DFT results

WC run on perovskite yttrium scandate finished: calculated largest gap near E_F = 4.501 eV, calculated HOMO-LUMO energy gap ΔE_HL = 4.501 eV [experiment: YScO3 (amorphous): band gap 6.0 eV (film)]